With PET-MAD-S 1.6 (machine-learned potential), we obtain for SrAlF₆ (Fm3̄m) (remark: without LO-TO splitting) a highest zone-center phonon frequency of 596 cm-1. With DFT (r2SCAN), we obtain for ordered In₀.₂Al₀.₈Sb₀.₆As₀.₄ (R3m) (at the lattice parameters of GaAl₄Sb₃As₂) a calculated band gap of 0.99 eV. Calculations on MgVI₄ (R3̄m) with PBEsol+SOC yield a net magnetic moment of 0.50 μB/atom. With vdW-DF2, we obtain for ScCu₂O₄ (I4₁/a) a calculated band gap of 0.00 eV. Calculations on ordered K₀.₅Rb₁.₅PtH₂ (P4̄m2) (under uniaxial strain of -2.4% in the [100] direction) with HSE06+BSE yield a binding energy of the lowest direct exciton of 1.330 eV. With r²SCAN+SOC, we obtain for PdPt2Bi2 (R-3m) a volume of 21.4 Å³/atom. With DFT (r2SCAN), we obtain for ZrMoRu (I4mm) a formation energy of -0.10 eV/atom. Calculations on YScCu₂O₂S₂ (P4mm) with hybrid DFT (HSE06) yield a calculated smallest direct gap of 2.602 eV.